clean (110) facet of Mo, reaction RuCp2 → Ru(C5H5)* + C5H5* (RuCp2 = bis(cyclopentadienyl)ruthenium), supercell area of 1.12 nm² / RPBE//r²SCAN+rVV10 (remark: not checked against measurements) / reaction energy from the separated reactants to the adsorbed products: -2.04 eV
OSG network (SiCOH) of composition Si27C18O45H54 with 1.5 silicon atoms per CH3 group, reaction Si-CH3 + H2S → Si-SH + CH4 of one molecule with one Si-CH3 bond, search over bonds of this kind, lowest result / PBE0-D3(BJ) on r²SCAN+rVV10 geometries (remark: the same calculation in r2SCAN+rVV10 missed its lab check on reaction energies; the glass is a bond-switching model) / reaction energy (relative to the gas-phase molecule and pristine glass, by-product in the gas phase, negative if exothermic): -0.74 eV
the reaction RhF3* → RhF2* + F* on Al/Rh-terminated RhAl(110) / rev-vdW-DF2 (remark: this method puts whole depositions too far uphill) / reaction energy for separately adsorbed reactants and products: -0.90 eV
splitting of Al(CH3)2F* into Al(CH3)F* + CH3* on the mixed aluminum/iridium-terminated IrAl(110) surface / optB88-vdW//rev-vdW-DF2 (remark: this method puts whole depositions too far uphill) / reaction energy for separately adsorbed reactants and products: -0.22 eV